Computed values

Compound	Symmetry	Case	expt.	Theory	Result
Al2GeO4(OH)2	C2/c	-	-	DFT (r2SCAN)	average volume per atom 8.9 Å^3/atom
trirutile-type nickel tantalate	-	-	-	hybrid DFT (HSE06)	frequency of the highest optical mode at Γ calculated with the HSE06 hybrid functional, neglecting LO–TO splitting 899 cm⁻¹; band strength A of the most intense infrared absorption with the HSE06 hybrid functional 3986 km/mol per formula unit; volume-normalised total infrared band strength at the HSE06 level 126.67 km/mol per Å³; HSE06 IR intensity ratio I_max/ΣI 31 %; position of the strongest IR peak (HSE06) 280 cm⁻¹
Ti4WC5	I4/m	-	-	DFT (r2SCAN)	logarithmic average phonon frequency ω_log 31.4 meV; intrinsic London penetration depth calculated with r²SCAN 51 nm; ξ_clean (r²SCAN) 180 nm; r2SCAN superconducting gap anisotropy on the Fermi surface 45 %; r2SCAN product λ⟨ω²⟩ of EPC constant and mean square phonon frequency 1216 meV²
RaY2O2	I4/mmm	-	-	r2SCAN+rVV10, from the optical spectrum	Drude plasma frequency 1.79 eV
SrPtSn3	I4mm	-	-	G₀W₀@r2SCAN	G0W0 electron lifetime at 2 eV 14.9 fs; G0W0 electron inelastic mean free path at 2 eV 8.7 nm; G0W0 electron inelastic mean free path at 5 eV 1.4 nm; τh at 2 eV (G₀W₀) 10.7 fs; inelastic scattering length of holes at 2 eV in the G0W0 approximation 6.3 nm
AlB2-type titanium diboride	P6/mmm	-	-	DFT (r2SCAN)	r2SCAN resistivity of a square wire of width 8 nm at 300 K, including any spin-orbit correction 30.1 μΩ·cm; Drude momentum relaxation time of electrons at 300 K in r2SCAN, with any spin-orbit coupling correction included 51.6 fs; Ziman resistivity ρe-ph at T = 77 K (r²SCAN plus SOC correction, if any) 0.18 μΩ·cm; r2SCAN plasma energy including any spin-orbit correction 3.76 eV; phonon-limited TCR at 300 K 0.551 % per K; ratio of worst-direction to best-direction resistivity in r2SCAN, after any SOC correction 1.28
AgCuInGaTe4	I-4	-	-	hybrid DFT (HSE06)	calculated minimum direct band gap 1.09 eV; calculated Eg^SOC 0.86 eV; density 5.86 g/cm^3; energy relative to competing phases 6 meV per atom
Cd2Ni3O8	C2/m	-	-	Boltzmann equation in r2SCAN+U	off-diagonal share of the phonon thermal conductivity at 300 K in an r2SCAN+U BTE calculation 1.73 %; r2SCAN+U Boltzmann-transport phonon thermal conductivity anisotropy factor (highest/lowest direction) at T = 300 K 1.48; lowest directional κL at 300 K (r2SCAN+U, phonon BTE) 10.06 W m⁻¹ K⁻¹; r2SCAN+U average phonon linewidth-to-frequency ratio at 300 K 0.9 %; r2SCAN+U direction-averaged lattice thermal conductivity κL at 300 K 12.63 W m⁻¹ K⁻¹
LiZn2AlSe4	I-42m	-	-	hybrid DFT (HSE06)	formation energy per atom -1.05 eV/atom
SrCuAs	P63/mmc	-	-	DFT (r2SCAN)	κL along a at 300 K (BTE, r2SCAN) 6.06 W m⁻¹ K⁻¹; b-axis κl at T = 300 K obtained by solving the BTE with the r²SCAN functional 6.06 W m⁻¹ K⁻¹; r2SCAN BTE lattice thermal conductivity along c at 300 K 4.20 W m⁻¹ K⁻¹; cutoff MFP giving half of the total lattice thermal conductivity at 300 K by the BTE with the r2SCAN meta-GGA 24.5 nm; isotopically pure average lattice thermal conductivity at 300 K (r2SCAN, BTE) 5.49 W m⁻¹ K⁻¹; relative weight of four-phonon processes in the scattering of heat-conducting phonons at 300 K (r2SCAN Boltzmann transport) 7.2 %
cadmium metagermanate ilmenite	R-3	-	-	hybrid DFT (HSE06)	calculated minimum direct band gap 3.38 eV; calculated Eg^SOC 3.22 eV
Ba6Mg23	Fm-3m	-	-	DFT (r2SCAN)	bulk modulus 26 GPa
CuGeAsTe	Pca21	temperature: 300	-	Boltzmann equation in r2SCAN	r2SCAN average phonon linewidth-to-frequency ratio at 300 K 1.0 %; wave-like tunneling fraction of the lattice thermal conductivity at 300 K from the Boltzmann transport equation with r2SCAN 2.00 %
YInO3 (yttrium indium oxide)	Pnma	-	-	DFT (r2SCAN)	bulk modulus 165 GPa
ZrNi2Zn3	P6/mmm	-	-	r2SCAN+rVV10	calculated band gap 0.00 eV
ordered Mg2.5Zn0.5N2	Pmmn	-	-	hybrid DFT (HSE06)	calculated band gap 2.05 eV
Nd3NSe3	Pnma	-	-	Boltzmann equation in r2SCAN	wave-like tunneling fraction of the lattice thermal conductivity at 300 K from the Boltzmann transport equation with r2SCAN 8.43 %; max-to-min anisotropy ratio of the phonon thermal conductivity at 300 K from r²SCAN BTE calculations 3.18; lattice thermal conductivity along the least conductive direction at 300 K (BTE, r2SCAN) 0.95 W m⁻¹ K⁻¹; average phonon linewidth-to-frequency ratio at 300 K from the Boltzmann transport equation with r2SCAN 1.39 %; r2SCAN direction-averaged lattice thermal conductivity κL at 300 K 1.79 W m⁻¹ K⁻¹
MgGaAlS4	I-4	-	-	r2SCAN+rVV10	average volume per atom 21.8 Å^3/atom
zinc blende magnesium oxide	-	temperature: 600	-	Boltzmann equation in r2SCAN+rVV10	r2SCAN BTE lattice thermal conductivity at 600 K, averaged over x, y and z 59.22 W m⁻¹ K⁻¹; lattice thermal conductivity along the least conductive direction at 600 K (BTE, r2SCAN) 59.22 W m⁻¹ K⁻¹; max-to-min anisotropy ratio of the phonon thermal conductivity at 600 K from r²SCAN BTE calculations 1.00; average phonon linewidth-to-frequency ratio at 600 K from the Boltzmann transport equation with r2SCAN 1.19 %
ordered Mg0.75Zn0.25Se	Pmn21	temperature: 300	-	DFT (r2SCAN)	LTC in the direction of easiest heat flow at 300 K from the phonon Boltzmann equation at the r2SCAN level 12.51 W m⁻¹ K⁻¹; isotopically pure average lattice thermal conductivity at 300 K (r2SCAN, BTE) 13.01 W m⁻¹ K⁻¹; relative weight of four-phonon processes in the scattering of heat-conducting phonons at 300 K (r2SCAN Boltzmann transport) 14.8 %; cutoff MFP giving half of the total lattice thermal conductivity at 300 K by the BTE with the r2SCAN meta-GGA 123.7 nm; κL along a at 300 K (BTE, r2SCAN) 12.21 W m⁻¹ K⁻¹; b-axis κl at T = 300 K obtained by solving the BTE with the r²SCAN functional 12.25 W m⁻¹ K⁻¹
Sc3TiPd4	P4/mmm	(1 1 0) surface	-	DFT (r2SCAN)	surface energy 1.31 J m⁻²
LaZrIr	P4/nmm	-	-	r2SCAN+D4	G-modulus 21 GPa; modulus of elasticity 58 GPa
Ni2SiO4 (nickel orthosilicate)	Fd-3m	-	-	r2SCAN, with a whole hole	O K-edge XANES first-peak cross section (full core hole) 0.459 Mb; position of the first O K-edge XANES peak (full core hole) 531.82 eV; O K-edge energy at the first inflection point (full core hole) 531.4 eV; photon energy of the most intense O 1s NEXAFS resonance with a full core hole 536.4 eV
Ba2LaBiO6	C2/m	-	-	hybrid DFT (HSE06)	magnetization M 0.00 Bohr magnetons per atom
beta-silicon nitride	-	-	Si3N4 (amorphous): band gap 5.0 eV (298 K)	DFT (r2SCAN)	calculated band gap 4.98 eV
Fe2GeO5	P-1	(0 0 1) surface	-	r2SCAN+U	ionization potential (IP) 6.84 eV
wurtz-stannite AgCd2GaS4	-	-	-	G₀W₀@r2SCAN, with spin-orbit coupling where it matters, at 300 K	hole DOS effective mass (G0W0) 1.33 m0
ordered Mg0.5Zn0.5S	Pna21	temperature: 300	-	hybrid DFT (HSE06)	lattice thermal conductivity along the c axis at 300 K (BTE, HSE06) 13.33 W m⁻¹ K⁻¹
LaIrIn2	Cmcm	(112) surface	-	DFT (PBEsol)	surface energy 0.98 J m⁻²
Cu2CdSiS4	I-42m	-	-	DFT (r2SCAN)	formation energy per atom -0.64 eV/atom
Sr3As4	Fdd2	-	-	r2SCAN's bands fitted to HSE06's (with spin-orbit coupling)	bandgap of the input band structure (HSE06 with SOC) 1.15 eV
BeZnSi2As4	I-4	-	-	DFT (r2SCAN)	LTC in the direction of easiest heat flow at 300 K from the phonon Boltzmann equation at the r2SCAN level 40.39 W m⁻¹ K⁻¹